Simulation summary

formula, symmetry, system, functional, remark, result
GeSi₅N₈, "I4̄, tetragonal", -, PBEsol, -, a-axis length 6.501 Å; lattice parameter c 6.549 Å
TiVO4, Cmmm, -, LDA, -, density of states N(E) averaged over approximately EF ± 0.4 eV 0.439 states/eV per atom; spin polarisation near the Fermi level 83.27 %; largest on-site spin moment 0.998 μB
Na2BrCl, P4/mmm, -, HSE06@PBE, -, theoretical bandgap energy 5.81 eV
BiTlSeTe, "R3m, rhombohedral", "(112̄0) face, film thickness 4.4 Å", PBEsol, -, CBM depth below vacuum 3.57 eV
rammelsbergite (NiAs₂), -, "(010) face, film thickness 5.8 Å", PBE, -, E_vac − EF 4.47 eV
Cd4HgTe5, I-4, "(100) surface, 10.3 Å film", PBEsol, -, surface energy γ 0.48 J m⁻²
SnGeTe₂, "P4/mmm, tetragonal", "neutral Te-site vacancy (next to 2 Ge and 4 Sn), 32 atoms per supercell, pure elements as reference", RPBE, doubtful, ΔEf 1.80 eV
Sb2Se2Te, R-3m, "neutral Te vacancy, 35-atom cell, from the pure elements", PBE+D3, doubtful: it includes the strain energy of another functional's geometry, ΔEf 1.58 eV
Ge₄Si, "C2/m, monoclinic", -, LDA, doubtful: it includes the strain energy of another functional's geometry, ΔHf 0.02 eV atom⁻¹
AlCuAg, "P3m1, trigonal", "(112̄0) face, film thickness 7.0 Å", PBEsol, -, density of states N(E) averaged over approximately EF ± 0.2 eV 0.285 states/eV per atom
tetragonal scheelite BiVO4, I41/a, "neutral Bi vacancy, 24-atom cell", PBEsol, "doubtful: the moment doesn't fit the electron count, so bands are partly filled on this k-mesh", total magnetization of the cell 0.554 μB; largest on-site spin moment 0.071 μB
Ge₂Si₃C₃Sn₂, "P3m1, trigonal", "Ge-site Al (4-fold site), dopant: Al, 16.7%", PBEsol, -, density of states N(E) averaged over approximately EF ± 0.4 eV 0.121 states/eV per atom
Al₂Ga₂GeO₈, "C2/m, monoclinic", "(001) face, film thickness 22.9 Å", MS2, -, CBM depth below vacuum 5.12 eV
GaYSc₂N₄, "Pmmm, orthorhombic", -, PBEsol, -, a-axis length 3.174 Å; b lattice parameter 4.634 Å; lattice parameter c 6.294 Å
CoMnEuAs₂, "I4̄m2, tetragonal", "(100) face, film thickness 7.9 Å", PBEsol, -, largest on-site spin moment 6.720 μB
Zn₃Cd₃TeS₂Se₃, "P31m, trigonal", "neutral Te-on-Se antisite defect, 36 atoms per supercell, pure elements as reference", r²SCAN+D3(BJ), doubtful: it includes the strain energy of another functional's geometry, ΔEf 0.31 eV
Zn₂CdMgO₄, "P3m1, trigonal", -, MACE-MPA-0 (machine-learned potential), without LO-TO splitting, highest optical phonon frequency at Γ 560 cm-1
Al₂KRbF₈, "Cmmm, orthorhombic", "Al-site Ge, 1-in-4 replacement", PBEsol, doubtful, substitutional energy 6.62 eV
Nb₂N₃, "P3̄m1, trigonal", -, PBEsol, -, density of states N(E) averaged over approximately EF ± 0.2 eV 0.359 states/eV per atom
Cs2PbSnBr6, P4/mmm, -, PBEsol, -, ΔHf -1.39 eV atom⁻¹
Al₄Sb₂AsP, "P4̄2m, tetragonal", "Al-site Cd, 1-in-16 replacement", PBE, -, "a-axis length 5.900 Å; lattice parameter c 6.020 Å; doped-site bond distance d_avg, averaged over the 4 nearest neighbours 2.708 Å; ΔV_atom/V_atom 0.895 %"
CaSrF₄, "P4/mmm, tetragonal", "neutral Ca-site vacancy, 48-site supercell", PBEsol, -, total magnetization of the cell 2 μB; largest on-site spin moment 0.146 μB
4H-SiC, "P6₃mc, hexagonal", "C-site B (site 2 of 2), biaxial ε∥ = -1% on (0001), doping level 1/16", r2SCAN, doubtful: it includes the strain energy of another functional's geometry, substitutional energy 2.43 eV
Zr₂HfCN₂, "Imm2, orthorhombic", -, PET-OMAD-S (machine-learned potential), -, V/N 12.0 Å³/atom
SrCuSb, P63/mmc, "(11-20) surface, 6.7 Å film", WC, -, ionization potential 3.57 eV
L10 FeNi, -, "(101) face, film thickness 8.2 Å", PBEsol, doubtful: it includes the strain energy of another functional's geometry, surface energy γ 2.77 J m⁻²
Sb4Se3Te3, Pm, "sheet, 1 layer", r²SCAN+D4, doubtful, CBM depth below vacuum 4.09 eV
NaLiVBiO6, R3, -, PBEsol, -, V/N 11.9 Å³/atom
CaSrPBr, "P4/mmm, tetragonal", "(110) face, film thickness 9.2 Å", PBEsol+D3(BJ), doubtful: it includes the strain energy of another functional's geometry, surface energy γ 0.58 J m⁻²
Tl₂As₂TiS₆, "P3̄, trigonal", "(101̄0) face, film thickness 17.2 Å", r2SCAN, -, CBM depth below vacuum 4.36 eV
ScGeSbTe4, R3m, -, rev-vdW-DF2, -, theoretical bandgap energy 0.15 eV
Sn₃S₄Se₂, -, "S-site P (site 2 of 4) in a sheet, 1-in-12 replacement", PBE, doubtful, total magnetization of the cell 0.500 μB; largest on-site spin moment 0.175 μB